Relaxed structures from a DFT study of interstitial H in amorphous In-La oxide (In:La = 5:1)

They can include metastable forms and reference structures, such as a clean host or a free molecule. Learned potentials proposed many of the starting structures, and made any amorphous part.

A periodic cell (HIn50La10O90, charge +1), relaxed in HSE06:
151
Lattice="12.7259 0 0 0 12.7259 0 0 0 12.7259" pbc="T T T"
In 2.295 7.274 0.043
O 6.397 1.767 0.15
O 0.454 2.673 0.204
In 7.795 10.833 0.288
O 8.236 4.004 0.609
In 1.877 4.185 0.559
La 8.406 6.314 0.637
O 3.793 3.104 0.704
In 0.773 0.614 0.834
In 5.971 3.811 0.771
O 3.839 10.096 0.791
O 10.38 7.66 0.968
La 4.022 12.335 0.952
O 11.37 4.738 1.059
O 1.411 11.299 1.067
O 9.709 11.655 1.103
O 6.069 5.942 1.245
O 6.288 11.808 1.291
O 1.186 6.034 1.388
La 5.328 8.531 1.69
In 10.413 9.664 1.691
In 11.977 6.65 1.762
O 8.131 9.28 1.791
O 8.932 1.646 1.886
O 2.966 7.875 1.984
In 6.858 0.894 2.138
In 12.212 3.103 2.203
In 1.925 9.64 2.219
O 2.234 0.776 2.396
O 12.036 0.948 2.394
O 12.65 8.699 2.382
O 1.508 3.623 2.591
In 10.047 0.064 2.828
In 3.365 2.523 2.795
O 6.607 3.19 2.779
In 8.789 3.511 2.95
O 4.926 0.915 3.04
O 4.179 4.487 3.055
O 8.272 5.638 3.133
In 6.06 5.456 3.398
O 10.808 3.689 3.604
La 2.66 6.052 3.609
O 5.653 9.999 3.622
In 7.821 10.296 3.623
O 10.059 10.551 3.594
O 7.882 12.434 3.658
O 11.201 6.646 3.796
O 4.964 7.185 3.79
O 2.577 10.63 3.857
La 0.845 12.621 4.187
In 9.174 7.007 4.446
In 12.183 8.508 4.399
O 7.744 8.493 4.724
In 5.959 2.656 4.804
La 4.675 11.768 4.788
O 10.527 0.383 4.887
O 3.753 2.602 4.94
O 8.161 2.561 4.889
O 12.653 10.511 4.882
O 1.044 4.96 5.073
In 11.713 4.986 5.073
O 1.284 7.862 5.17
In 5.378 8.541 5.301
O 6.32 4.662 5.352
In 8.287 0.574 5.599
H 3.63 1.912 5.626
O 10.53 8.641 5.72
In 10.725 11.015 5.703
O 0.773 1.872 5.787
O 6.024 0.828 5.886
In 1.859 9.883 5.899
O 2.457 12.003 5.896
In 2.154 3.547 6.269
O 3.367 5.43 6.303
O 8.944 6.263 6.321
O 5.954 10.355 6.311
O 8.678 11.359 6.297
In 11.376 1.637 6.528
O 10.925 3.704 6.464
O 3.58 8.852 6.476
La 8.495 4.108 6.77
In 1.452 6.447 6.765
O 12.023 6.29 6.886
O 12.275 12.459 6.884
O 5.891 7.342 7.03
In 5.322 5.24 7.148
La 8.21 8.637 7.064
In 1.677 0.553 7.287
O 3.16 1.987 7.327
O 9.309 1.295 7.44
O 5.923 3.168 7.597
In 11.508 8.303 7.592
O 0.63 9.585 7.661
In 5.107 1.252 7.838
O 10.53 10.278 7.814
O 1.228 4.576 7.912
In 4.153 7.801 8.206
In 11.842 4.532 8.332
In 5.682 10.851 8.293
O 4.062 12.182 8.316
In 8.838 11.817 8.379
O 11.815 2.267 8.605
O 7.172 5.128 8.631
O 2.166 7.19 8.711
In 12.12 11.455 8.67
O 6.841 12.661 8.74
O 7.605 10.118 8.835
O 9.819 4.274 8.976
O 1.198 0.006 9.213
O 4.375 5.807 9.176
O 9.09 7.862 9.208
In 9.845 2.041 9.422
O 12.092 7.549 9.38
O 5.058 9.178 9.472
In 6.415 3.482 9.647
In 1.12 8.771 9.621
In 2.151 5.108 9.735
In 8.718 5.919 9.74
O 10.35 12.516 9.7
O 5.129 1.769 9.992
In 3.066 12.25 10.145
O 12.318 10.207 10.239
O 2.361 3.106 10.252
O 7.934 2.264 10.355
O 12.635 4.512 10.351
La 0.383 1.915 10.548
In 7.567 8.861 10.492
O 2.453 10.292 10.664
In 6.575 0.435 10.817
In 5.174 6.204 11.1
O 7.199 6.812 11.123
La 10.937 8.306 11.206
O 4.908 11.871 11.231
In 3.861 2.503 11.444
O 5.476 4.178 11.413
In 4.439 9.755 11.445
O 10.485 2.444 11.471
O 9.89 6 11.474
O 9.114 9.914 11.5
In 11.155 4.398 11.768
O 2.626 5.45 11.767
O 0.868 8.349 11.788
In 10.426 11.764 11.754
O 8.336 12.681 11.831
O 2.64 0.726 11.876
O 12.428 12.636 11.894
O 4.213 7.724 12.045
In 0.674 10.578 12.008
O 6.422 9.446 12.146
In 8.61 2.089 12.472
O 11.492 10.096 12.711

A periodic cell (HIn50La10O90, charge +1), relaxed in r2SCAN:
151
Lattice="12.7259 0 0 0 12.7259 0 0 0 12.7259" pbc="T T T"
O 6.38 1.702 0.104
In 2.296 7.3 0.07
O 0.434 2.716 0.231
In 7.808 10.796 0.26
O 8.203 3.992 0.585
In 1.932 4.159 0.602
La 8.376 6.339 0.575
O 3.805 3.014 0.703
In 5.957 3.765 0.747
In 0.742 0.648 0.848
O 3.8 10.119 0.782
O 10.37 7.67 0.923
La 4.022 12.376 0.925
O 11.301 4.748 1.077
O 5.98 5.952 1.059
O 1.385 11.334 1.079
O 9.692 11.633 1.125
O 6.296 11.735 1.281
O 1.173 6.019 1.364
In 11.973 6.663 1.72
La 5.329 8.575 1.686
In 10.448 9.655 1.705
O 8.127 9.215 1.786
O 8.913 1.641 1.867
O 2.954 7.891 2.002
In 6.868 0.851 2.115
In 1.922 9.667 2.208
In 12.193 3.151 2.261
O 12.64 8.739 2.342
O 2.238 0.785 2.363
O 12.01 0.973 2.408
O 1.511 3.632 2.643
In 10.037 0.076 2.831
In 3.402 2.51 2.824
O 6.551 3.19 2.758
In 8.743 3.529 2.917
O 4.132 4.555 2.932
O 4.935 0.822 2.966
O 8.185 5.676 2.991
In 6.014 5.453 3.329
O 10.738 3.696 3.634
La 2.599 6.069 3.577
O 5.65 10.004 3.647
In 7.807 10.273 3.594
O 10.053 10.484 3.632
O 7.886 12.404 3.646
O 11.21 6.699 3.718
O 4.957 7.199 3.764
O 2.596 10.628 3.862
La 0.876 12.606 4.145
In 9.146 7.021 4.296
In 12.162 8.518 4.378
O 7.732 8.453 4.735
O 8.099 2.505 4.839
La 4.657 11.833 4.78
O 10.489 0.359 4.894
O 3.78 2.44 4.877
In 5.882 2.664 4.85
O 12.658 10.495 4.881
O 0.957 4.953 5.097
O 1.277 7.86 5.143
In 11.526 5.073 5.155
O 6.356 4.699 5.3
In 5.357 8.532 5.312
In 8.238 0.537 5.595
O 0.776 1.802 5.674
In 10.746 11.016 5.716
O 10.522 8.582 5.764
O 6.031 0.79 5.919
In 2.255 3.421 5.918
O 9.478 5.78 5.852
In 1.862 9.867 5.912
O 2.451 11.973 5.919
O 3.37 5.395 6.224
O 5.996 10.319 6.341
O 8.666 11.329 6.314
In 11.403 1.596 6.494
O 11.013 3.612 6.522
O 3.558 8.781 6.522
La 8.539 3.949 6.727
In 1.524 6.408 6.703
O 12.271 12.43 6.863
O 12.15 6.217 7.027
O 5.925 7.339 7.031
La 8.23 8.884 7.03
In 5.343 5.261 7.092
In 1.664 0.564 7.266
O 9.297 1.3 7.431
O 5.854 3.18 7.506
O 2.945 2.163 7.556
In 11.489 8.256 7.629
O 0.622 9.566 7.67
In 4.928 1.332 7.755
O 10.515 10.277 7.825
O 1.364 4.304 7.971
H 1.834 3.469 8.237
O 4.011 12.208 8.248
In 4.207 7.778 8.268
In 5.683 10.924 8.296
In 11.871 4.468 8.354
In 8.838 11.901 8.408
O 7.216 5.091 8.504
O 11.861 2.222 8.63
O 2.155 7.118 8.706
In 12.129 11.445 8.671
O 6.841 12.712 8.718
O 7.62 10.198 8.873
O 9.839 4.244 8.983
O 9.087 7.845 9.075
O 4.41 5.811 9.241
O 1.173 12.707 9.203
In 9.867 2.047 9.43
O 12.106 7.537 9.42
O 5.121 9.207 9.471
In 6.393 3.494 9.573
In 1.129 8.762 9.618
In 8.715 5.906 9.683
O 10.386 12.545 9.703
In 2.187 5.223 9.844
O 5.1 1.775 9.914
In 3.051 12.252 10.109
O 12.316 10.203 10.248
O 7.929 2.286 10.332
O 2.333 3.198 10.311
O 12.683 4.586 10.352
In 7.521 8.837 10.439
La 0.391 1.894 10.58
O 2.456 10.283 10.638
In 6.579 0.469 10.79
O 7.193 6.788 11.044
La 10.92 8.309 11.205
O 4.911 11.881 11.176
In 5.157 6.161 11.271
In 3.871 2.494 11.409
O 5.487 4.114 11.383
O 9.884 5.998 11.431
In 4.445 9.782 11.435
O 10.518 2.448 11.473
O 9.093 9.893 11.463
O 2.604 0.74 11.822
In 11.181 4.415 11.773
O 0.86 8.344 11.79
In 10.423 11.77 11.754
O 8.366 12.681 11.806
O 2.773 5.459 11.863
O 12.419 12.647 11.901
O 4.179 7.781 12.019
In 0.68 10.589 12.009
O 6.419 9.402 12.148
In 8.62 2.089 12.452
O 11.487 10.114 12.703

A periodic cell (HIn50La10O90, charge +1), relaxed in HSE06:
151
Lattice="12.7259 0 0 0 12.7259 0 0 0 12.7259" pbc="T T T"
O 6.393 1.73 0.112
In 2.299 7.299 0.075
O 0.453 2.687 0.221
In 7.803 10.8 0.26
O 8.216 3.992 0.593
In 1.902 4.172 0.604
La 8.381 6.319 0.583
O 3.798 3.052 0.69
In 5.961 3.784 0.744
In 0.738 0.632 0.849
O 3.83 10.113 0.78
O 10.378 7.664 0.933
La 4.022 12.362 0.913
O 11.378 4.75 1.038
O 6.022 5.946 1.117
O 1.402 11.319 1.054
O 9.696 11.633 1.127
O 6.3 11.762 1.255
O 1.19 6.038 1.403
In 11.979 6.661 1.735
La 5.323 8.56 1.69
In 10.437 9.653 1.699
O 8.125 9.236 1.779
O 8.9 1.635 1.881
O 2.96 7.904 2
In 6.86 0.851 2.115
In 12.192 3.135 2.241
In 1.924 9.67 2.209
O 2.24 0.78 2.345
O 12.013 0.96 2.409
O 12.65 8.741 2.354
O 1.499 3.614 2.623
In 10.034 0.072 2.832
In 3.397 2.514 2.797
O 6.545 3.188 2.76
In 8.731 3.521 2.934
O 4.123 4.564 2.942
O 4.929 0.805 2.955
O 8.194 5.668 3.008
In 6.013 5.449 3.339
O 10.74 3.708 3.591
La 2.611 6.074 3.578
In 7.82 10.263 3.589
O 10.058 10.481 3.628
O 11.216 6.7 3.725
O 5.671 9.995 3.652
O 7.881 12.392 3.652
O 4.975 7.206 3.768
O 2.587 10.646 3.851
La 0.912 12.601 4.142
In 9.153 7 4.316
In 12.169 8.523 4.377
O 3.77 2.452 4.842
In 5.868 2.659 4.839
O 7.778 8.462 4.759
La 4.672 11.82 4.776
O 10.475 0.358 4.896
O 8.089 2.506 4.852
O 12.664 10.502 4.885
O 0.956 4.935 5.087
In 11.527 5.051 5.145
O 1.265 7.855 5.166
O 6.337 4.678 5.308
In 5.385 8.531 5.318
In 8.235 0.541 5.588
O 0.778 1.771 5.681
In 10.761 11.032 5.717
O 9.494 5.733 5.833
O 10.549 8.567 5.77
O 6.014 0.801 5.92
In 2.252 3.403 5.9
In 1.865 9.862 5.912
O 2.461 11.963 5.922
O 3.357 5.38 6.226
O 6.004 10.328 6.346
O 8.687 11.359 6.345
In 11.399 1.58 6.505
O 11.017 3.588 6.508
O 3.574 8.808 6.493
La 8.535 3.942 6.738
In 1.514 6.376 6.696
O 12.252 12.425 6.884
O 12.155 6.192 7.036
O 5.894 7.32 7.021
La 8.283 8.942 7.039
In 5.329 5.253 7.093
In 1.67 0.547 7.267
O 9.283 1.314 7.443
O 2.941 2.152 7.531
O 5.835 3.189 7.545
In 11.544 8.265 7.607
O 0.644 9.563 7.675
In 4.92 1.344 7.771
O 10.53 10.259 7.805
O 1.362 4.292 7.97
H 1.849 3.466 8.219
In 4.185 7.791 8.235
In 11.864 4.444 8.339
In 5.675 10.922 8.297
O 4.023 12.226 8.274
In 8.809 11.936 8.422
O 7.223 5.076 8.526
O 11.843 2.215 8.646
O 2.14 7.116 8.695
In 12.106 11.448 8.684
O 6.825 12.708 8.745
O 7.612 10.209 8.882
O 9.835 4.253 8.971
O 9.048 7.854 9.084
O 4.397 5.839 9.22
O 1.173 12.713 9.199
In 9.861 2.059 9.439
O 12.091 7.57 9.419
O 5.066 9.223 9.45
In 6.402 3.487 9.594
In 1.128 8.762 9.623
In 8.715 5.918 9.679
O 10.364 12.53 9.707
In 2.157 5.22 9.836
O 5.105 1.789 9.942
In 3.046 12.242 10.118
O 12.319 10.205 10.247
O 7.93 2.282 10.339
O 2.33 3.199 10.297
O 12.66 4.57 10.332
In 7.552 8.848 10.447
La 0.399 1.895 10.581
O 2.451 10.283 10.649
In 6.564 0.468 10.81
O 7.202 6.801 11.057
In 5.176 6.191 11.192
La 10.927 8.318 11.212
O 4.903 11.877 11.187
In 3.855 2.513 11.409
O 5.482 4.153 11.383
O 9.879 6.006 11.425
In 4.448 9.77 11.434
O 10.498 2.465 11.476
O 9.105 9.896 11.477
In 11.166 4.423 11.749
O 2.622 0.744 11.811
O 2.685 5.466 11.85
O 0.871 8.345 11.79
In 10.418 11.77 11.764
O 8.356 12.684 11.812
O 12.413 12.647 11.904
O 4.192 7.756 12.027
In 0.673 10.582 12.004
O 6.425 9.415 12.124
In 8.611 2.09 12.461
O 11.485 10.113 12.705

A periodic cell (HIn50La10O90, charge +1), relaxed in r2SCAN:
151
Lattice="12.7259 0 0 0 12.7259 0 0 0 12.7259" pbc="T T T"
In 2.294 7.235 0.038
O 6.349 1.749 0.134
O 0.438 2.696 0.184
In 7.793 10.829 0.292
O 8.19 3.998 0.617
In 1.9 4.158 0.645
La 8.406 6.314 0.646
O 3.771 3.046 0.736
In 0.761 0.631 0.844
In 5.927 3.808 0.81
O 3.816 10.11 0.797
O 10.373 7.667 0.961
La 4.015 12.373 0.967
O 11.314 4.741 1.078
O 1.408 11.322 1.067
O 9.698 11.653 1.105
O 6.049 5.969 1.225
O 6.283 11.798 1.293
O 1.181 6.017 1.383
La 5.344 8.555 1.702
In 10.416 9.665 1.711
In 11.975 6.655 1.756
O 8.123 9.266 1.803
O 8.92 1.654 1.882
O 2.966 7.871 1.974
In 6.84 0.904 2.153
In 12.163 3.104 2.21
In 1.94 9.651 2.212
O 2.218 0.786 2.398
O 12.006 0.953 2.384
O 12.65 8.705 2.369
O 1.46 3.599 2.645
In 10.028 0.068 2.834
O 6.559 3.175 2.803
In 3.348 2.523 2.928
O 4.9 0.861 3.02
In 8.745 3.507 2.974
O 4.161 4.534 2.965
O 8.264 5.646 3.14
In 6.05 5.472 3.399
O 10.77 3.667 3.637
La 2.665 6.09 3.628
O 5.627 10.034 3.628
In 7.798 10.311 3.635
O 10.047 10.566 3.608
O 7.875 12.448 3.66
O 11.213 6.638 3.789
O 4.954 7.207 3.804
O 2.567 10.65 3.865
La 0.838 12.641 4.19
In 12.189 8.502 4.4
In 9.181 7.023 4.456
O 7.714 8.491 4.716
La 4.641 11.841 4.808
O 10.517 0.403 4.889
O 8.109 2.567 4.901
In 5.853 2.679 4.899
O 12.65 10.508 4.881
O 3.739 2.494 4.998
O 1.071 4.947 5.08
In 11.735 4.97 5.06
O 1.306 7.87 5.165
In 5.373 8.578 5.307
O 6.336 4.707 5.354
In 8.26 0.58 5.61
O 10.512 8.638 5.702
In 10.724 11.019 5.705
O 0.785 1.878 5.795
O 6.048 0.799 5.929
In 1.849 9.898 5.912
O 2.434 12.016 5.927
In 2.29 3.489 6.197
O 3.405 5.464 6.272
O 8.955 6.282 6.343
O 5.998 10.365 6.32
O 8.674 11.355 6.299
In 11.375 1.64 6.514
O 10.931 3.705 6.471
O 3.584 8.897 6.511
La 8.503 4.116 6.746
In 1.469 6.421 6.745
O 12.027 6.288 6.867
O 12.259 12.452 6.869
In 5.344 5.287 7.149
O 5.908 7.383 7.053
La 8.2 8.693 7.059
In 1.662 0.586 7.296
O 9.302 1.299 7.448
O 5.884 3.177 7.555
In 11.464 8.264 7.601
O 3.034 2.119 7.738
O 0.6 9.591 7.669
In 5.054 1.267 7.808
O 10.507 10.254 7.825
O 1.267 4.567 7.887
In 4.163 7.823 8.229
In 11.88 4.528 8.317
In 5.685 10.876 8.295
O 4.03 12.184 8.277
In 8.84 11.849 8.389
O 11.834 2.261 8.603
O 7.172 5.126 8.617
O 2.168 7.2 8.71
In 12.124 11.424 8.652
O 6.83 12.693 8.742
O 7.613 10.155 8.86
H 2.778 2.682 9.042
O 9.855 4.276 8.989
O 4.376 5.808 9.186
O 9.104 7.871 9.206
O 1.169 12.713 9.223
In 9.837 2.059 9.416
O 12.1 7.492 9.382
O 5.099 9.187 9.499
In 6.396 3.484 9.625
In 1.106 8.768 9.619
In 2.122 5.187 9.722
In 8.731 5.916 9.729
O 10.379 12.537 9.702
O 5.111 1.771 9.975
O 2.509 3.075 9.99
In 3.055 12.256 10.131
O 12.298 10.193 10.251
O 7.929 2.287 10.36
O 12.716 4.481 10.358
In 7.536 8.857 10.485
La 0.311 1.854 10.565
O 2.442 10.291 10.658
In 6.566 0.446 10.825
In 5.18 6.19 11.123
O 7.207 6.798 11.114
La 10.918 8.296 11.205
O 4.886 11.883 11.225
O 5.46 4.154 11.424
O 10.511 2.438 11.469
In 3.887 2.512 11.467
O 9.907 5.986 11.472
In 4.424 9.763 11.458
O 9.096 9.915 11.5
O 2.588 0.794 11.824
In 11.2 4.399 11.769
O 2.65 5.354 11.763
O 0.859 8.32 11.787
In 10.415 11.757 11.75
O 8.345 12.694 11.826
O 12.416 12.637 11.899
O 4.182 7.72 12.018
In 0.673 10.565 12.018
O 6.405 9.429 12.167
In 8.604 2.099 12.474
O 11.49 10.093 12.719

A periodic cell (HIn50La10O90, charge +1), relaxed in HSE06:
151
Lattice="12.7259 0 0 0 12.7259 0 0 0 12.7259" pbc="T T T"
In 2.298 7.234 0.04
O 6.36 1.778 0.147
O 0.455 2.668 0.176
In 7.783 10.84 0.288
O 8.206 3.997 0.621
In 1.874 4.164 0.644
La 8.413 6.29 0.648
O 3.764 3.079 0.719
In 5.934 3.818 0.806
O 3.845 10.111 0.796
In 0.754 0.617 0.857
La 4.017 12.367 0.95
O 11.39 4.743 1.045
O 10.377 7.659 0.978
O 1.421 11.309 1.047
O 9.698 11.658 1.102
O 6.078 5.957 1.246
O 6.284 11.822 1.275
O 1.201 6.031 1.414
La 5.337 8.553 1.703
In 10.39 9.666 1.696
In 11.985 6.656 1.768
O 8.116 9.292 1.795
O 8.907 1.652 1.896
O 2.974 7.888 1.969
In 6.833 0.905 2.155
In 12.163 3.092 2.201
In 1.941 9.656 2.214
O 2.217 0.777 2.392
O 12.006 0.948 2.392
O 12.668 8.697 2.381
O 1.451 3.578 2.626
In 10.021 0.063 2.836
O 6.554 3.181 2.81
In 3.344 2.527 2.908
O 4.893 0.852 3.001
In 8.736 3.498 2.994
O 4.149 4.546 2.971
O 8.263 5.638 3.148
In 6.045 5.465 3.405
O 10.772 3.694 3.605
La 2.677 6.101 3.629
O 5.639 10.027 3.627
In 7.802 10.309 3.632
O 10.048 10.559 3.597
O 7.869 12.442 3.667
O 11.213 6.638 3.798
O 4.971 7.213 3.801
O 2.551 10.656 3.865
La 0.856 12.635 4.202
In 12.188 8.512 4.396
In 9.181 7.007 4.456
O 7.75 8.503 4.728
La 4.644 11.84 4.795
O 10.507 0.395 4.89
O 8.102 2.569 4.915
In 5.845 2.684 4.899
O 12.646 10.515 4.889
O 3.736 2.513 4.969
O 1.078 4.94 5.073
In 11.747 4.964 5.057
O 1.282 7.866 5.186
In 5.38 8.583 5.307
O 6.324 4.699 5.363
In 8.256 0.583 5.615
O 10.535 8.63 5.714
In 10.72 11.021 5.705
O 0.786 1.857 5.803
O 6.032 0.815 5.932
In 1.849 9.891 5.912
O 2.44 12.006 5.934
In 2.294 3.479 6.19
O 3.401 5.452 6.284
O 8.943 6.274 6.335
O 5.95 10.39 6.308
O 8.682 11.371 6.312
In 11.367 1.626 6.525
O 10.935 3.691 6.452
O 3.575 8.869 6.48
In 1.467 6.4 6.742
La 8.503 4.115 6.757
O 12.033 6.27 6.881
O 12.25 12.451 6.884
O 5.904 7.387 7.045
La 8.223 8.654 7.066
In 5.34 5.29 7.154
In 1.666 0.578 7.298
O 9.301 1.312 7.447
O 5.874 3.188 7.586
In 11.513 8.277 7.586
O 3.029 2.113 7.722
O 0.618 9.595 7.677
In 5.044 1.281 7.814
O 10.519 10.249 7.816
O 1.264 4.558 7.887
In 4.148 7.832 8.209
In 11.877 4.495 8.301
In 5.684 10.875 8.287
O 4.05 12.204 8.305
In 8.833 11.822 8.393
O 11.819 2.248 8.615
O 7.186 5.118 8.634
O 2.155 7.198 8.706
In 12.115 11.424 8.657
O 7.601 10.118 8.838
O 6.843 12.665 8.76
O 9.853 4.277 8.972
H 2.773 2.699 9.063
O 4.383 5.846 9.174
O 9.098 7.863 9.22
O 1.172 12.721 9.222
In 9.829 2.052 9.417
O 12.093 7.535 9.386
O 5.036 9.215 9.474
In 6.407 3.482 9.64
In 1.11 8.773 9.627
In 2.092 5.192 9.72
In 8.743 5.914 9.732
O 10.355 12.516 9.704
O 5.126 1.78 9.989
O 2.513 3.086 9.991
In 3.054 12.248 10.137
O 12.694 4.46 10.34
O 12.304 10.2 10.252
O 7.932 2.284 10.363
In 7.568 8.863 10.493
La 0.314 1.847 10.572
O 2.438 10.297 10.671
In 6.563 0.439 10.822
In 5.207 6.215 11.084
O 7.222 6.809 11.122
La 10.926 8.303 11.208
O 4.884 11.885 11.234
O 5.456 4.182 11.417
O 10.494 2.446 11.467
In 3.889 2.519 11.466
O 9.911 5.985 11.472
In 4.426 9.759 11.455
O 9.105 9.922 11.505
O 2.611 0.801 11.808
In 11.192 4.396 11.753
O 2.572 5.363 11.755
O 0.871 8.324 11.79
In 10.411 11.758 11.757
O 8.331 12.698 11.832
O 12.409 12.639 11.909
O 4.188 7.704 12.014
In 0.664 10.56 12.017
O 6.412 9.442 12.141
In 8.594 2.098 12.479
O 11.484 10.09 12.72

A periodic cell (HIn50La10O90, charge -1), relaxed in r2SCAN:
151
Lattice="12.7259 0 0 0 12.7259 0 0 0 12.7259" pbc="T T T"
O 6.353 1.759 0.096
In 2.259 7.301 0.051
O 0.409 2.598 0.248
In 1.909 4.091 0.376
In 7.823 10.699 0.352
O 8.195 4.062 0.632
O 3.806 3.034 0.707
La 8.365 6.519 0.689
In 5.943 3.842 0.833
O 3.573 10.247 0.797
La 4.097 12.514 0.825
In 0.582 0.456 0.91
O 10.405 7.841 1.013
O 11.226 4.723 1.07
O 9.709 11.534 1.149
O 1.092 5.942 1.18
O 6.041 6.016 1.212
O 6.295 11.77 1.25
In 11.917 6.619 1.714
La 5.263 8.637 1.711
O 8.925 1.648 1.832
O 7.744 9.054 1.788
In 11.073 9.883 1.777
O 0.424 11.162 1.769
O 2.868 7.878 1.998
In 6.869 0.885 2.112
In 12.223 3.132 2.179
In 1.897 9.711 2.216
O 2.22 0.697 2.322
O 12.705 8.543 2.44
O 11.955 1.018 2.472
O 1.537 3.676 2.523
In 10.014 0.075 2.815
In 3.328 2.515 2.84
O 6.598 3.15 2.766
O 4.917 0.867 2.949
In 8.772 3.542 2.889
O 4.23 4.536 2.947
O 8.273 5.687 3.106
In 6.057 5.552 3.382
La 2.62 6.003 3.529
O 10.791 3.659 3.608
In 7.83 10.235 3.551
O 10.069 10.481 3.581
O 7.901 12.4 3.605
O 5.628 10.068 3.658
O 11.216 6.578 3.791
O 4.907 7.245 3.794
O 2.625 10.558 3.917
La 0.825 12.521 4.129
In 9.197 7.035 4.445
In 12.23 8.371 4.479
O 7.713 8.482 4.723
O 8.134 2.561 4.838
In 5.86 2.7 4.825
La 4.63 11.87 4.766
O 10.496 0.354 4.882
O 3.743 2.485 4.901
O 12.644 10.407 4.881
O 1.081 4.89 5.067
In 11.747 4.925 5.055
O 1.371 7.789 5.165
O 6.364 4.729 5.291
In 5.321 8.604 5.313
In 8.261 0.572 5.56
O 10.504 8.586 5.702
In 10.712 10.966 5.669
O 0.771 1.854 5.777
O 6.06 0.817 5.873
In 1.868 9.853 5.918
O 2.416 11.981 5.918
In 2.312 3.435 6.182
O 3.416 5.408 6.252
O 8.966 6.26 6.316
O 5.935 10.38 6.335
O 8.659 11.334 6.252
In 11.394 1.619 6.485
O 10.935 3.688 6.471
O 3.571 8.85 6.58
La 8.509 4.097 6.697
In 1.513 6.366 6.758
O 12.262 12.424 6.839
O 12.059 6.271 6.859
O 5.901 7.371 7.021
La 8.168 8.675 7.048
In 5.358 5.277 7.093
In 1.698 0.587 7.29
O 9.299 1.319 7.394
O 5.964 3.2 7.455
In 11.448 8.242 7.61
O 0.579 9.51 7.612
O 3.072 2.1 7.651
In 5.046 1.306 7.755
O 10.501 10.24 7.796
O 1.28 4.513 7.915
In 11.876 4.527 8.321
In 4.184 7.772 8.27
In 5.65 10.884 8.314
In 8.82 11.841 8.324
O 4.026 12.213 8.297
O 7.205 5.183 8.543
O 11.816 2.267 8.597
In 12.101 11.441 8.623
O 2.185 7.128 8.73
O 6.846 12.693 8.695
O 7.604 10.162 8.818
O 9.837 4.308 8.989
O 1.162 0.026 9.231
O 4.417 5.748 9.191
O 9.096 7.889 9.177
In 9.832 2.062 9.376
O 12.093 7.495 9.396
O 5.215 9.103 9.507
In 6.47 3.554 9.553
In 1.127 8.745 9.577
O 10.328 12.535 9.635
In 8.711 5.952 9.736
O 5.246 1.873 9.84
In 2.133 5.086 9.756
O 12.387 10.221 10.181
In 3.006 12.215 10.156
O 7.949 2.302 10.328
O 12.631 4.567 10.365
In 7.44 8.865 10.442
O 2.565 10.145 10.395
La 0.244 1.856 10.612
O 2.22 3.199 10.724
In 6.597 0.46 10.765
O 7.151 6.817 11.092
O 4.938 11.84 11.12
In 5.09 6.211 11.193
La 10.895 8.346 11.181
O 10.47 2.508 11.433
In 4.06 2.621 11.367
O 5.564 4.191 11.416
In 4.396 9.771 11.428
H 3.436 0.962 11.478
O 9.847 6.082 11.508
O 9.032 9.911 11.456
O 2.823 5.543 11.737
In 10.295 11.79 11.72
In 11.108 4.464 11.751
O 0.872 8.447 11.812
O 12.109 0.057 11.94
O 8.33 12.718 11.864
In 0.715 10.652 11.966
O 4.201 7.804 12.125
O 6.353 9.457 12.153
O 1.981 12.278 12.177
In 8.588 2.158 12.448
O 11.503 10.146 12.528
